DFT results

* AgO₄I (I-42m, tetragonal), (110) slab, d_slab = 3.7 Å: GGA-PBE VBM depth below vacuum 7.1 eV
* melilite-type Ba₂ZnGe₂O₇: r2SCAN meta-GGA E_form -2.4 eV per atom
* chalcopyrite magnesium germanium arsenide, (110) slab, d_slab = 8.4 Å: GGA-PBEsol calculated direct band gap 0.862 eV
* HfZrSe₂Te₂ (P3m1, trigonal), As at the Se position (AsSe) (next to 3 Hf), on 1 of 8 sublattice sites: GGA-PBE (remark: doubtful: it includes the strain energy of another functional's geometry) ΔE_sub 1.7 eV
* B19 Mg₀.₅Cd₀.₅, (110) slab, d_slab = 8.2 Å: DFT-LDA electron work function 4.0 eV
* Al4As3P (P-43m), neutral As interstitial, 64-atom cell: HSE06@PBE calculated electronic gap between occupied and empty levels 0.821 eV, cell spin magnetic moment 1 μ_B, maximum local spin moment 0.224 μ_B
* HfSnGe₄Si₂O₁₆ (Cm, monoclinic): r2SCAN+rVV10 harmonic average of the effective mass of holes over crystal directions 1.455 m_0
* CsSeO4 (I41/amd): SevenNet-l3i5 (machine-learned potential) atomic volume 22 Å³ per atom